Calculated properties

Ge₂Si₁₁C [Imm2], at 12 GPa by SCAN+rVV10 => calculated bandgap energy 0.00 eV
SnClI [Pnma], uniaxial [010] strain of +0.5% by r2SCAN+rVV10 => calculated bandgap energy 2.70 eV
GaAl₆Sb₄As₃ [R3m], -1.5% biaxial strain parallel to (0001) by HSE06 hybrid DFT => calculated bandgap energy 1.10 eV
BaEu₂Cu₆Al₃ [C2/m], +1.2% biaxial strain parallel to (010) by HSE12s => calculated bandgap energy 0.00 eV